Simulation summary

single NO molecule on unsupported monolayer h-BN with a naphthalene-shaped ten-atom nanopore whose 8 edge atoms are singly H-passivated, relaxed defect asymmetric between its two sides, one designated the upper
functional: HSE06-D3(BJ) on r2SCAN+rVV10 geometries
remark: r2SCAN+rVV10 missed its lab check on the few such cases measured
adsorption energy (in its physisorption well on the way out below, negative if bound): -0.140 eV
adsorption energy (in its physisorption well on the upper side on the way in, negative if bound): -0.119 eV

Cl/NiAl(100) (Al-terminated surface), most favorable site, 1.5 Cl atoms nm⁻²
functional: rev-vdW-DF2
remark: this method missed its lab check on pure metals; the clean slab may be magnetic
E$_{ads}$ (Cl, ref. HCl − ½ H$_2$ gas), negative if exothermic: -2.05 eV

InN(0001)-(2×2)-In_ad, clean surface, reaction GaH(g) → GaH* (adsorption of a growth species), 1.30 nm² surface cell
functional: HSE06-D3(BJ)//r2SCAN+rVV10
remark: not checked against measurements
reaction energy for adsorption (negative if exothermic): -2.81 eV

one HCl molecule on free-standing graphene with a 16-atom hole (four rings, fused as in pyrene) whose 10 rim atoms are replaced by O
functional: rev-vdW-DF2 on r2SCAN+rVV10 geometries
remark: r2SCAN+rVV10 missed its lab check on the few such cases measured
physisorption energy (negative if bound): -0.163 eV

clean InP(111)A-2×2, reaction InCH3(g) → InCH3* (adsorption of a growth species), 1.80 nm² cell
functional: rev-vdW-DF2//r2SCAN+rVV10
remark: not checked against measurements
reaction energy for adsorption (negative if exothermic): -1.56 eV

atomic N on the stepped Ru(10-15) surface, 1.0 N atoms/nm², most stable site
functional: BEEF-vdW on rescaled rev-vdW-DF2 geometries
remark: the same calculation in rev-vdW-DF2 missed its lab check on pure metals
N adsorbate formation energy relative to NH$_3$(g) less 3/2 H$_2$(g) (negative means exothermic): -0.29 eV

chemisorbed C on ferromagnetic Co(0001), most favorable site, 2.1 C atoms nm⁻²
functional: rev-vdW-DF2
remark: this method missed its lab check on pure metals
E$_{ad}$ for CH$_4$(g) → C(ad) + 2 H$_2$(g) (E$_{ad}$ < 0 exothermic): 1.89 eV

clean (110) face of GaAs, reaction InCl(g) → InCl* (adsorption of a growth species), 1.35 nm² surface cell
functional: rev-vdW-DF2//r2SCAN+rVV10
remark: not checked against measurements
reaction energy for adsorption (negative if exothermic): -1.30 eV

S adatom on Rh(100), most favorable site, 1.7 S atoms nm⁻²
functional: RPBE on rescaled rev-vdW-DF2 geometries
remark: the same calculation in rev-vdW-DF2 missed its lab check on pure metals
reaction energy for H$_2$S(g) → S(ads) + H$_2$(g) (negative if exothermic): -2.35 eV

Cl/ScSi(010) (Sc-terminated surface), cell axes with c < a < b, Cl density 1.7 nm⁻², most stable configuration
functional: rev-vdW-DF2
remark: this method missed its lab check on pure metals
E$_{ads}$ (Cl, ref. HCl − ½ H$_2$ gas), negative if exothermic: -2.47 eV

one Ne atom + free-standing SV graphene (one C vacancy)
functional: r2SCAN+rVV10
remark: r2SCAN+rVV10 missed its lab check on the few such cases measured
physisorption energy (negative if bound): -0.056 eV

unpassivated Si(111)-2×2 surface with silicon adatoms, reaction Sb2(g) → Sb2* (adsorption of a growth species), 1.54 nm² surface cell
functional: RPBE//r2SCAN+rVV10
remark: not checked against measurements; a bond of the slab itself opens
reaction energy for adsorption (negative if exothermic): -2.88 eV